DFT results

amorphous InGaZnO4, Zn atom (bonded to 4 O; 3.15 Å from the defect) at an O vacancy (charge 0; the missing O was bonded to 2 In, 1 Ga and 1 Zn; nearest metals In at 1.8 Å, Zn at 1.9 Å, Ga at 2.2 Å, In at 2.7 Å and Zn at 3.2 Å) | LAK on r²SCAN geometries (remark: such values missed their lab check; a learned potential made the glass) | nuclear quadrupole coupling constant C_Q of ⁶⁷Zn: 23.4 MHz
amorphous indium zinc oxide with an atomic In:Zn ratio of 1:5, Zn atom (bonded to 4 O; 3.17 Å from the defect) at interstitial H (charge -1; as H on metal; nearest metals Zn at 1.6 Å, In at 2.1 Å, Zn at 2.6 Å, Zn at 3.2 Å and Zn at 3.2 Å) | r2SCAN (remark: such values missed their lab check; a learned potential made the glass; usually not the lowest form at this charge) | nuclear quadrupole coupling constant C_Q of ⁶⁷Zn: -22.9 MHz | electric field gradient asymmetry parameter: 0.47
amorphous phase of In-Ga-Zn-O with 2:1:1 cation stoichiometry, Zn atom (bonded to 4 O; 3.15 Å from the defect) at an O vacancy holding two H (charge 0; as two H on metals; the missing O was bonded to 4 In; nearest metals In at 1.9 Å, In at 2.4 Å, In at 2.6 Å, In at 3.5 Å and In at 3.6 Å) | HSE06 on r²SCAN geometries (remark: such values missed their lab check; a learned potential made the glass; includes a lasting rearrangement of the glass) | nuclear quadrupole coupling constant C_Q of ⁶⁷Zn: 23.4 MHz
amorphous indium zinc oxide with an atomic In:Zn ratio of 1:1, Zn atom (bonded to 5 O at 1.93 to 2.41 Å), sample 1, generated by quenching, no defect introduced | r²SCAN with semicore states (remark: such values missed their lab check; a learned potential made the glass) | nuclear quadrupole coupling constant C_Q of ⁶⁷Zn: 21.3 MHz
amorphous gallium zinc oxide with an atomic Ga:Zn ratio of 1:1, Zn atom (neighbours O at 1.90, 1.91, 1.91 and 2.35 Å; nearest metal Ga at 2.87 Å; 2.34 Å from the defect) at interstitial H (charge +1; as a hydroxyl; nearest metals Zn at 2.3 Å, Zn at 2.4 Å, Zn at 2.5 Å, Zn at 2.8 Å and Zn at 3.2 Å) | HSE06 on r²SCAN geometries (remark: such values missed their lab check; a learned potential made the glass) | nuclear quadrupole coupling constant C_Q of ⁶⁷Zn: 42.6 MHz | electric field gradient asymmetry parameter: 0.24
amorphous In-Ga-Zn oxide (In:Ga:Zn = 1:3:2), Zn atom (bonded to 4 O; 2.97 Å from the defect) at interstitial H (charge -1; as a hydroxyl; nearest metals Ga at 2.4 Å, Zn at 2.6 Å, In at 2.9 Å, Zn at 3.0 Å and Zn at 3.0 Å) | HSE06 on r²SCAN geometries (remark: such values missed their lab check; a learned potential made the glass; metals trap two of the electrons, and in HSE06 such forms are almost never as stable as charge +1; includes a lasting rearrangement of the glass) | nuclear quadrupole coupling constant C_Q of ⁶⁷Zn: -32.9 MHz
amorphous phase of In-Ga-Zn-O with 4:2:3 cation stoichiometry, Zn atom (bonded to 4 O; 2.66 Å from the defect) at interstitial H (charge -1; as a hydroxyl; nearest metals Zn at 2.7 Å, Ga at 2.7 Å, Zn at 2.7 Å, In at 2.8 Å and In at 3.0 Å) | LAK on r²SCAN geometries (remark: such values missed their lab check; a learned potential made the glass; metals trap two of the electrons, and in HSE06 such forms are almost never as stable as charge +1; includes a lasting rearrangement of the glass) | nuclear quadrupole coupling constant C_Q of ⁶⁷Zn: 26.2 MHz
amorphous phase of In-Ga-Zn-O with 5:1:6 cation stoichiometry, Zn atom (bonded to 4 O at 1.91 to 2.07 Å), sample 2, generated by quenching, no defect introduced | HSE06 on r²SCAN geometries (remark: such values missed their lab check; a learned potential made the glass) | nuclear quadrupole coupling constant C_Q of ⁶⁷Zn: 31.3 MHz
amorphous phase of In-Ga-Zn-O with 1:1:2 cation stoichiometry, Zn atom (bonded to 4 O; 3.72 Å from the defect) at interstitial H (charge -1; as a hydroxyl; nearest metals Zn at 2.4 Å, Zn at 2.5 Å, Zn at 2.6 Å, In at 2.8 Å and Zn at 3.1 Å) | r2SCAN (remark: such values missed their lab check; a learned potential made the glass; it may ionize in a larger cell; metals trap two of the electrons, and in HSE06 such forms are almost never as stable as charge +1) | nuclear quadrupole coupling constant C_Q of ⁶⁷Zn: -13.6 MHz | electric field gradient asymmetry parameter: 0.63
amorphous In-Zn oxide (In:Zn = 1:3), Zn atom (bonded to 4 O; 3.66 Å from the defect) at an O vacancy holding two H (charge 0; as two H on metals; the missing O was bonded to 3 In and 1 Zn; nearest metals In at 2.1 Å, Zn at 2.1 Å, In at 2.2 Å, In at 2.6 Å and Zn at 2.9 Å) | HSE06 on r²SCAN geometries (remark: such values missed their lab check; a learned potential made the glass) | nuclear quadrupole coupling constant C_Q of ⁶⁷Zn: -25.5 MHz
amorphous phase of In-Ga-Zn-O with 1:3:6 cation stoichiometry, Zn atom (bonded to 4 O at 1.89 to 1.97 Å), sample 2, generated by quenching, no defect introduced | LAK on r²SCAN geometries (remark: such values missed their lab check; a learned potential made the glass) | nuclear quadrupole coupling constant C_Q of ⁶⁷Zn: 8.1 MHz
amorphous phase of In-Ga-Zn-O with 1:1:4 cation stoichiometry, Zn atom (bonded to 4 O; 3.81 Å from the defect) at an O vacancy (charge +2; the missing O was bonded to 2 Ga and 1 Zn; nearest metals Zn at 2.6 Å, Ga at 3.0 Å, Zn at 3.1 Å, Ga at 3.1 Å and In at 3.1 Å) | LAK on r²SCAN geometries (remark: such values missed their lab check; a learned potential made the glass; includes a lasting rearrangement of the glass) | nuclear quadrupole coupling constant C_Q of ⁶⁷Zn: 18.5 MHz
amorphous phase of In-Ga-Zn-O with 5:1:3 cation stoichiometry, Zn atom (bonded to 3 O and 1 H; to 4 O without the defect; 1.80 Å from the defect) at an O vacancy holding one H (charge +1; as H on metal; the missing O was bonded to 1 Ga and 2 Zn; nearest metals Ga at 1.8 Å, Zn at 2.0 Å, Zn at 2.3 Å, Zn at 2.9 Å and Zn at 3.2 Å) | LAK on r²SCAN geometries (remark: such values missed their lab check; a learned potential made the glass) | nuclear quadrupole coupling constant C_Q of ⁶⁷Zn: 21.8 MHz
amorphous gallium zinc oxide with an atomic Ga:Zn ratio of 1:5, Zn atom (bonded to 4 O; 2.69 Å from the defect) at interstitial H (charge -1; as a hydroxyl; nearest metals Zn at 2.5 Å, Zn at 2.6 Å, Zn at 2.7 Å, Zn at 3.0 Å and Zn at 3.0 Å) | HSE06 on r²SCAN geometries (remark: such values missed their lab check; a learned potential made the glass; it may ionize in a larger cell; metals trap two of the electrons, and in HSE06 such forms are almost never as stable as charge +1) | nuclear quadrupole coupling constant C_Q of ⁶⁷Zn: 14.2 MHz
amorphous phase of In-Ga-Zn-O with 1:2:1 cation stoichiometry, Zn atom (bonded to 4 O at 1.93 to 2.03 Å), sample 3, generated by quenching, no defect introduced | HSE06 on r²SCAN geometries (remark: such values missed their lab check; a learned potential made the glass) | nuclear quadrupole coupling constant C_Q of ⁶⁷Zn: 18.7 MHz
amorphous phase of In-Ga-Zn-O with 3:1:2 cation stoichiometry, Zn atom (bonded to 4 O at 1.97 to 2.06 Å), sample 5, generated by quenching, no defect introduced | r²SCAN with semicore states (remark: such values missed their lab check; a learned potential made the glass; the sign means little, as η is near 1) | nuclear quadrupole coupling constant C_Q of ⁶⁷Zn: 15.7 MHz